Computed values

Q: What does r2SCAN+rVV10, from the optical spectrum give for La3 Mg1 O1 (Pm-3m, No. 221)?
A: The ωp,intra is 4.47 eV.

Q: What does r2SCAN, from the optical spectrum give for Nb5 Rh1 Ta6 (Immm, No. 71)?
A: The ωp,intra is 6.04 eV.

Task: estimate the r2SCAN, from the optical spectrum result for C1 Se2 Y3 (P-3m1, No. 164).
Answer: ωp,intra 4.07 eV

Task: estimate the PBEsol, from the optical spectrum result for Hf1 N1 Ta1 (P4/nmm, No. 129) (wavelength: 555, thickness: 200).
Answer: ωp,intra 5.32 eV

Task: estimate the r2SCAN, from the optical spectrum result for C1 N3 Zr4 (R-3m, No. 166).
Answer: ωp,intra 6.98 eV

Task: estimate the r2SCAN, from the optical spectrum result for Co4 Ga3 Ge1 (R3, No. 146).
Answer: ωp,intra 2.33 eV

Task: estimate the r2SCAN, from the optical spectrum result for Ba5 Li1 Nb4 O15 (R-3m, No. 166).
Answer: ωp,intra 1.46 eV

Task: estimate the r2SCAN, from the optical spectrum result for Nb1 S1 (P-6m2, No. 187).
Answer: ωp,intra 6.09 eV

Task: estimate the r2SCAN, from the optical spectrum result for Hf4ZrC4 (P-1).
Answer: ωp,intra 2.59 eV

Q: What does PBEsol, from the optical spectrum give for Ca3 Zn1 (Cmcm, No. 63) (wavelength: 555, thickness: 10)?
A: The ωp,intra is 3.21 eV.

Q: What does r2SCAN, from the optical spectrum give for Sc2 Sn5 (Pmmn, No. 59)?
A: The ωp,intra is 4.41 eV.

Task: estimate the r2SCAN, from the optical spectrum result for Al6 Co1 Cu3 (P3m1, No. 156).
Answer: ωp,intra 4.91 eV

Task: estimate the r2SCAN, from the optical spectrum result for Al3 Sc7 (Cmmm, No. 65) (wavelength: 800, thickness: 10).
Answer: ωp,intra 2.11 eV

Task: estimate the r2SCAN, from the optical spectrum result for CaTi2O4 (Cmcm).
Answer: ωp,intra 2.01 eV

Task: estimate the r2SCAN+rVV10, from the optical spectrum result for In4 Mg1 Ni1 (Cmcm, No. 63).
Answer: ωp,intra 5.36 eV

Q: What does r2SCAN, from the optical spectrum give for Co1 Hf4 N2 (Cmcm, No. 63)?
A: The ωp,intra is 3.00 eV.

Q: What does r2SCAN, from the optical spectrum give for Fe4AlGe (C2/m) (wavelength: 633, thickness: 10)?
A: The ωp,intra is 5.57 eV.

Q: What does r2SCAN+D4, from the optical spectrum give for S1 Te1 Ti1 (P3m1, No. 156)?
A: The ωp,intra is 1.57 eV.

Task: estimate the r2SCAN, from the optical spectrum result for Fe3 Ga1 Ge2 (P6/mmm, No. 191) (wavelength: 413, thickness: 10).
Answer: ωp,intra 2.57 eV

Q: What does r2SCAN, from the optical spectrum give for Hf1 Se1 Si1 (P4/nmm, No. 129)?
A: The ωp,intra is 3.52 eV.

Q: What does r2SCAN+rVV10, from the optical spectrum give for S5 Te1 Ti3 (P3m1, No. 156)?
A: The ωp,intra is 1.71 eV.

Task: estimate the r2SCAN, from the optical spectrum result for Al1 Ni2 P1 (P21/c, No. 14).
Answer: ωp,intra 3.82 eV

Q: What does r2SCAN+rVV10, from the optical spectrum give for Ge1 Pd1 Te4 (P2/m, No. 10)?
A: The ωp,intra is 5.59 eV.

Q: What does r2SCAN, from the optical spectrum give for CaCu5-type YFe5 (P6/mmm)?
A: The ωp,intra is 4.28 eV.